Simulation summary

Calculations on Ni3Sc12N12H2 in Immm (gap: HSE06) with r2SCAN, with independent particles yield a film thickness required to reach an optical density of 3 at 193 nm of 68 nm, a 193 nm refractive index (RI) of the film of 2.23 and an optical constant k of the film at 193 nm of 1.53. Calculations on TaGeAs in P4/nmm (gap: HSE06) with r2SCAN, with independent particles yield a film thickness required to reach an optical density of 3 at 193 nm of 34 nm, a 193 nm refractive index (RI) of the film of 1.58 and an optical constant k of the film at 193 nm of 3.14. Calculations on Hf2Ir4InSn in P4/mmm (gap: HSE06) with PBEsol, with independent particles yield a film thickness required to reach an optical density of 3 at 193 nm of 42 nm, a 193 nm refractive index (RI) of the film of 1.83 and an optical constant k of the film at 193 nm of 2.52. With r2SCAN, with independent particles, we obtain for ReRuOsB6 in Ama2 (gap: HSE06) a film thickness required to reach an optical density of 3 at 193 nm of 44 nm, a 193 nm refractive index (RI) of the film of 2.20 and an optical constant k of the film at 193 nm of 2.35. Calculations on YOs2Ge2 in I4/mmm (gap: HSE06) with PBEsol, with independent particles yield a film thickness required to reach an optical density of 3 at 193 nm of 48 nm, a 193 nm refractive index (RI) of the film of 2.34 and an optical constant k of the film at 193 nm of 2.15. Calculations on Li2SnSe2Cl2 in R-3m (gap: HSE06) with r2SCAN with the gap of HSE06, with independent particles yield a film thickness required to reach an optical density of 3 at 193 nm of 82 nm, a 193 nm refractive index (RI) of the film of 2.03 and an optical constant k of the film at 193 nm of 1.28. With r2SCAN, with independent particles, we obtain for Bi3Rh3O11 in Pn-3 (gap: HSE06) a film thickness required to reach an optical density of 3 at 193 nm of 58 nm, a 193 nm refractive index (RI) of the film of 2.01 and an optical constant k of the film at 193 nm of 1.81. With PBEsol, with independent particles, we obtain for Th2Pt2Au2InSn in P-3m1 (gap: HSE06) a film thickness required to reach an optical density of 3 at 193 nm of 47 nm, a 193 nm refractive index (RI) of the film of 1.60 and an optical constant k of the film at 193 nm of 2.29. Calculations on SrAg2SiSe4 in I222 (gap: HSE06) with r2SCAN with the gap of HSE06, with independent particles yield a film thickness required to reach an optical density of 3 at 193 nm of 59 nm, a 193 nm refractive index (RI) of the film of 2.28 and an optical constant k of the film at 193 nm of 1.76. With r2SCAN, with independent particles, we obtain for BaIr2Sn2 in P4/nmm (gap: HSE06) a film thickness required to reach an optical density of 3 at 193 nm of 63 nm, a 193 nm refractive index (RI) of the film of 1.95 and an optical constant k of the film at 193 nm of 1.67. Calculations on Bi4Ta6Nb12O13 in P4/mmm (gap: HSE06) with PBEsol, with independent particles yield a film thickness required to reach an optical density of 3 at 193 nm of 51 nm, a 193 nm refractive index (RI) of the film of 1.47 and an optical constant k of the film at 193 nm of 2.15. Calculations on YMgGa in P63/mmc (gap: HSE06) with r2SCAN, with independent particles yield a film thickness required to reach an optical density of 3 at 193 nm of 60 nm, a 193 nm refractive index (RI) of the film of 0.77 and an optical constant k of the film at 193 nm of 1.91. With r2SCAN+D4 with the gap of HSE06, with independent particles, we obtain for TiS2 in R-3m (gap: HSE06) a film thickness required to reach an optical density of 3 at 193 nm of 58 nm, a 193 nm refractive index (RI) of the film of 1.33 and an optical constant k of the film at 193 nm of 1.89. Calculations on Mn3Ni5Sn4 in P-3m1 (gap: HSE06) with r2SCAN, with independent particles yield a film thickness required to reach an optical density of 3 at 193 nm of 45 nm, a 193 nm refractive index (RI) of the film of 1.69 and an optical constant k of the film at 193 nm of 2.37. Calculations on Bi2Nb9O7 in I4mm (gap: HSE06) with r2SCAN, with independent particles yield a film thickness required to reach an optical density of 3 at 193 nm of 54 nm, a 193 nm refractive index (RI) of the film of 1.44 and an optical constant k of the film at 193 nm of 2.04. Calculations on Pt6AlSn in Fm-3m (gap: HSE06) with r2SCAN, with independent particles yield a film thickness required to reach an optical density of 3 at 193 nm of 62 nm, a 193 nm refractive index (RI) of the film of 2.07 and an optical constant k of the film at 193 nm of 1.70.